Y vacancy on Al/Y-terminated D019 Al3Y(10-10), lowest-energy termination, no surface reconstruction; r2SCAN + transition-state theory with r2SCAN vibrations (remark: this method missed its lab check on pure metals' adatoms; a lower path may exist); lg D_defect (D in cm²/s, 300 °C, along [001]) -21.9; log₁₀ δD (surface mass transport, cm³/s, 100 °C, along [001], stoichiometric) -50.2; log₁₀ δD (surface mass transport, cm³/s, 300 °C, along [001], stoichiometric) -35.3; log₁₀ δD (surface mass transport, cm³/s, 400 °C, along [001], stoichiometric) -31.2
bare a-InGaZnO4, O atom (bonded to Ru, and to Zn of the surface) of intact adsorbed RuO4, surface coverage 0.86 nm⁻²; HSE06 ΔSCF on r2SCAN+rVV10 geometries (remark: not checked against measurements; one small patch, and a learned potential made the glass; less sure, as electrons probably drifted into a level that the hole pulls down); O 1s BE shift (reference: O attached to Ru in RuO4 vapor) -2.27 eV
gas-phase reaction Cu(hfac)(PEt3) → Cu(hfac) + PEt3, hfac: hexafluoroacetylacetonato; a collision-limit estimate on ωB97M-V//PBE0-D3(BJ) (remark: not checked against measurements); log10(k∞,max/s⁻¹) at 200 °C -3.3; log10(k∞,max/s⁻¹) at 300 °C 0.6; log10(k∞,max/s⁻¹) at 400 °C 3.3
*CH2C(O)CHC(CH)O + *O → *CH2C(O)CHC(C)O + *OH on Mo(111); optB88-vdW//rev-vdW-DF2 (remark: not checked against measurements); ΔE of reaction with adsorbates at infinite separation -0.04 eV
Si nitride Si-N bond cleavage by OH⁻ (Si(NH2)3-NHSiH3 cluster, aqueous phase), 1 M etchant, 3 more waters treated explicitly, associative channel; ωB97M-V/SMD//B3LYP-D4 (remark: this method missed its lab check; the change with temperature is unreliable; ωB97M-V's Si-N barriers are far below those from measured etch rates); effective activation Gibbs energy at 80 °C (maximum rise above the lowest preceding minimum, reactants included) 79.5 kJ mol⁻¹; log10 of the pseudo-first-order Eyring rate constant per bond in s⁻¹ at 80 °C and 1 mol/L etchant 1.1
unsupported (110) thin film of I41/amd anatase TiO2 with a thickness of 6 metal-atom layers, clean surface; r2SCAN+rVV10 (remark: not checked against measurements; these methods wrongly put other TiO2 phases below rutile); energy difference ΔE relative to the bulk tetragonal rutile (P42/mnm) phase 768.3 meV per cation; total energy of the uncleaved crystal relative to that of bulk rutile (space group P42/mnm) -4.3 meV per cation
the reaction SiI2N(C(CH3)(NCH3))(CH3)* → Me-amd* + SiI2* on Ru/Si-terminated CsCl-type RuSi(110), Me-amd: N,N'-dimethylacetamidinate; RPBE//rev-vdW-DF2 (remark: not checked against measurements); ΔE of reaction with adsorbates at infinite separation 0.47 eV
bimolecular gas-phase abstraction step CH3 + WO2Cl2 → CH3Cl + WO2Cl; ωB97X-D3(BJ); doublet TS entropy relative to isolated reactants (T = 298 K, p = 1 bar) -122.5 J/(mol K); zero-point energy of the doublet transition state relative to the separated reactants 11.5 kJ mol⁻¹
wurtzite GaN [P63mc], Y on Ga's site, neutral, 1e20 defects/cm³; PBEsol (partly with r2SCAN force constants) + T-matrix and Boltzmann transport (remark: the same calculation in r2SCAN missed its lab check; from a small supercell, whose images affect the defect strongly); lattice thermal conductivity perpendicular to the c axis at room temperature 122 W/m·K; lattice contribution to the thermal conductivity in the c direction at room temperature 114 W/m·K
gas-phase protolysis Co(tmeda)Cl2 + N2H4 → Co(NH2NH)(tmeda)Cl + HCl, tmeda: tetramethylethylenediamine; collision-limit rate theory on PW6B95-D3(BJ)//ωB97X-D3(BJ) (remark: the same calculation in ωB97M-V missed its lab check on rates; no saddle was found, and the real rate may be far lower); upper bound on log10 k_HPL at 100 °C (k in cm³/molecule/s) -27.9; upper bound on log10 k_HPL at 200 °C (k in cm³/molecule/s) -24.1; upper bound on log10 k_HPL at 300 °C (k in cm³/molecule/s) -21.6; upper bound on log10 k_HPL at 400 °C (k in cm³/molecule/s) -19.8
β-N4Si3, C(Si)–C(Si), charge +1, spin 1/2, about Cs symmetry, nucleus: Si with 4 N at 1.72 to 1.76 Å, 3.11 Å from the atom with the most spin, mean of 2 alike; PBEsol on HSE06 geometries; atomic spin population (Voronoi partitioning) 0.001 electrons
bare AlN(10-10), surface N atom (bonded to 3 Al, and to In of the adsorbate; level with the adsorbate-free surface's top heavy atom; one of 2 alike) beside reacted InMe3 (split into CH3In (on N) and 2 × CH3 (on Al)), coverage 1.08 per nm²; r2SCAN on r2SCAN+rVV10 geometries (remark: other products may be lower); Bader effective charge of nitrogen in the ground state -2.19 e; QTAIM charge of N in the presence of the core hole, including the hole's charge -1.68 e
amorphous SiO2 with 4.1 OH per nm², reaction O-H* + Hf(NO3)4 → O-Hf(NO3)3* + HNO3 at a full inhibitor layer of bis(dimethylamino)dimethylsilane (bound by SiMe2(NMe2)2 + H* → SiC4H12N* + C2H7N; 2.1 per nm²), 1.45 nm² cell, gas at 10 Pa; transition-state theory on r2SCAN+rVV10 (remark: not checked against measurements; from a constrained structure, not a true saddle; one patch of a glass that a learned potential made; the slab has a lower form; with estimated vibrations); log10 of net reaction events per site per second at 150 °C, disregarding competing reactions -6.1; log10 of net reaction events per site per second at 250 °C, disregarding competing reactions -4.8; log10 of net reaction events per site per second at 350 °C, disregarding competing reactions -4.2
Ru(0001) with one fcc-bound H atom per top-layer Ru atom, N atom (bonded to 3 Ru of the surface) of adsorbed atomic N, surface coverage 0.99 nm⁻²; r2SCAN ΔSCF on r2SCAN+rVV10 geometries (remark: at best metastable, as a reacted form is lower; a bond of the surface opens); N 1s binding energy (referenced to the Fermi level, calibrated to one measured line) 396.47 eV
Ge-substituted Hf0.5Zr0.5O2 with the tetragonal P42/nmc structure and an Ge cation fraction of 6.25%, film constrained in plane to the (111) net of the polar phase, biaxially strained by +1%, own lowest-energy orientation, alloy modeled by one Hf15Zr15Ge2O64 SQS; r2SCAN+rVV10 (remark: not checked against measurements; the tetragonal cell is distorted, and is tetragonal only on average); pseudocubic lattice parameter, shortest axis 5.045 Å; length of the middle pseudocubic axis 5.094 Å; longest pseudocubic lattice parameter 5.217 Å
Ca2Hg [Pnma], geometry optimized at the r²SCAN level, axis convention b < a < c; r2SCAN + SOC + Boltzmann transport with a constant mean free path (remark: not checked against measurements); transverse orbital magnetoresistance Δρ/ρ at Bλ = 100 T nm (averaged over three axes) 2.9 %; transverse orbital magnetoresistance Δρ/ρ at Bλ = 1000 T nm (averaged over three axes) 71 %; longitudinal orbital magnetoresistance Δρ/ρ at Bℓ = 100 T nm, averaged over three axes 0.97 %; longitudinal orbital magnetoresistance Δρ/ρ at Bℓ = 1000 T nm, averaged over three axes 15 %